Calculated properties

Task: estimate the HSE06@PBE result for a sheet of WMo2S2Se4 [Cm] (2 layers) (remark: doubtful).
Answer: E_vac − E_VBM 5.23 eV

Task: estimate the r²SCAN result for wurtzite CdS (10-10) [P63mc] (10.7-Å-thick slab).
Answer: E_vac − E_VBM 6.19 eV
As measured, CdS (P63mc) has an ionisation energy of 7.21 eV.

Q: What does PBE give for a sheet of InTe?
A: The E_vac − E_VBM is 5.43 eV.

Q: What does PBE give for cinnabar-type HgSe (10-10) [P3121] (13.5-Å-thick slab)?
A: The E_vac − E_VBM is 5.57 eV.
As measured, HgSe (F-43m) has an ionisation energy of 5.8 eV (photoelectric threshold).

Task: estimate the PBE+D3 result for a sheet of Sb4SSe2Te3 [Cm] (2 layers) (remark: doubtful).
Answer: E_vac − E_VBM 4.85 eV

Q: What does PBE+D3(BJ) give for a sheet of BiSbSe2Te [C2/m] (2 layers)?
A: The E_vac − E_VBM is 5.27 eV.

Task: estimate the HSE06@PBE result for MgO3Si (100) [C2/m] (5.2-Å-thick slab).
Answer: E_vac − E_VBM 7.75 eV

Task: estimate the PBE result for AsCd2Cl (11-20) [P3m1] (9.0-Å-thick slab).
Answer: E_vac − E_VBM 5.15 eV